First-principles data

Within DFT (r2SCAN), AuZr4C2 (Cmcm, No. 63) (remark: metallic, and in good metals electrons carry most of the heat) is found to have a bulk over shear modulus of 1.83, a longitudinal sound speed of 5.94 km/s, a transverse sound speed of 3.34 km/s, a mean sound speed of 3.71 km/s, a Debye temperature of 432 K and a minimum lattice thermal conductivity of 1.1 W/(m K).
AgAuGa (P-6m2) was studied in DFT (r2SCAN) (remark: metallic, and in good metals electrons carry most of the heat), where its bulk over shear modulus equals 5.55, its longitudinal sound speed equals 3.27 km/s, its transverse sound speed equals 1.25 km/s, its mean sound speed equals 1.42 km/s, its Debye temperature equals 163 K and its minimum lattice thermal conductivity equals 0.48 W/(m K).
Within DFT (r2SCAN), MnNaSb (P4/nmm, No. 129) is found to have a bulk over shear modulus of 1.55, a longitudinal sound speed of 3.66 km/s, a transverse sound speed of 2.15 km/s, a mean sound speed of 2.39 km/s, a Debye temperature of 244 K and a minimum lattice thermal conductivity of 0.52 W/(m K).
InCu8Sc3 (P3m1, No. 156) was studied in DFT (r2SCAN) (remark: metallic, and in good metals electrons carry most of the heat), where its bulk over shear modulus equals 2.46, its longitudinal sound speed equals 5.08 km/s, its transverse sound speed equals 2.61 km/s, its mean sound speed equals 2.92 km/s, its Debye temperature equals 355 K and its minimum lattice thermal conductivity equals 0.96 W/(m K).
Within r²SCAN+U, β-sodium titanium(III) diphosphate is found to have a bulk over shear modulus of 1.96, a longitudinal sound speed of 6.31 km/s, a transverse sound speed of 3.48 km/s, a mean sound speed of 3.88 km/s, a Debye temperature of 502 K and a minimum lattice thermal conductivity of 1.4 W/(m K).
In3P2O8 (I-43d, No. 220) was studied in DFT (r2SCAN), where its bulk over shear modulus equals 3.15, its longitudinal sound speed equals 4.56 km/s, its transverse sound speed equals 2.15 km/s, its mean sound speed equals 2.42 km/s, its Debye temperature equals 304 K and its minimum lattice thermal conductivity equals 0.87 W/(m K).
Within DFT (r2SCAN), CuPt2Ba2 (Immm, No. 71) (remark: metallic, and in good metals electrons carry most of the heat) is found to have a bulk over shear modulus of 2.68, a longitudinal sound speed of 3.11 km/s, a transverse sound speed of 1.55 km/s, a mean sound speed of 1.74 km/s, a Debye temperature of 177 K and a minimum lattice thermal conductivity of 0.40 W/(m K).
Ag3AuSe2 (R32) was studied in DFT (r2SCAN), where its bulk over shear modulus equals 6.41, its longitudinal sound speed equals 2.95 km/s, its transverse sound speed equals 1.06 km/s, its mean sound speed equals 1.20 km/s, its Debye temperature equals 127 K and its minimum lattice thermal conductivity equals 0.36 W/(m K).
Within DFT (r2SCAN), ZnRu3Si2 (P4/mmm, No. 123) (remark: metallic, and in good metals electrons carry most of the heat) is found to have a bulk over shear modulus of 2.17, a longitudinal sound speed of 6.48 km/s, a transverse sound speed of 3.46 km/s, a mean sound speed of 3.86 km/s, a Debye temperature of 493 K and a minimum lattice thermal conductivity of 1.4 W/(m K).
WMn3O6 (R3, No. 146) was studied in r²SCAN+U, where its bulk over shear modulus equals 2.76, its longitudinal sound speed equals 5.77 km/s, its transverse sound speed equals 2.86 km/s, its mean sound speed equals 3.21 km/s, its Debye temperature equals 423 K and its minimum lattice thermal conductivity equals 1.3 W/(m K).
Within r²SCAN+rVV10, C3H4Cl2CuN2S (P2_1/c, No. 14) is found to have a bulk over shear modulus of 2.20, a longitudinal sound speed of 3.71 km/s, a transverse sound speed of 1.97 km/s, a mean sound speed of 2.20 km/s, a Debye temperature of 283 K and a minimum lattice thermal conductivity of 0.79 W/(m K).
Nb5Ta5Si6 (Cm, No. 8) was studied in DFT (r2SCAN) (remark: metallic, and in good metals electrons carry most of the heat), where its bulk over shear modulus equals 1.80, its longitudinal sound speed equals 6.06 km/s, its transverse sound speed equals 3.42 km/s, its mean sound speed equals 3.81 km/s, its Debye temperature equals 451 K and its minimum lattice thermal conductivity equals 1.1 W/(m K).
C4H5AgN2 (P21/c) was studied in r²SCAN+rVV10, where its bulk over shear modulus equals 1.65, its longitudinal sound speed equals 4.05 km/s, its transverse sound speed equals 2.34 km/s, its mean sound speed equals 2.60 km/s, its Debye temperature equals 363 K and its minimum lattice thermal conductivity equals 1.1 W/(m K).
BaCa2V2O8 (R-3) was studied in DFT (r2SCAN), where its bulk over shear modulus equals 2.19, its longitudinal sound speed equals 5.83 km/s, its transverse sound speed equals 3.10 km/s, its mean sound speed equals 3.47 km/s, its Debye temperature equals 432 K and its minimum lattice thermal conductivity equals 1.2 W/(m K).
Within DFT (r2SCAN), Rh2TiSc (P4/mmm, No. 123) (remark: metallic, and in good metals electrons carry most of the heat) is found to have a bulk over shear modulus of 2.91, a longitudinal sound speed of 5.55 km/s, a transverse sound speed of 2.70 km/s, a mean sound speed of 3.03 km/s, a Debye temperature of 360 K and a minimum lattice thermal conductivity of 0.97 W/(m K).
Within DFT (r2SCAN), MgTiSiO5 (P1) is found to have a bulk over shear modulus of 1.42, a longitudinal sound speed of 7.76 km/s, a transverse sound speed of 4.68 km/s, a mean sound speed of 5.17 km/s, a Debye temperature of 701 K and a minimum lattice thermal conductivity of 2.0 W/(m K).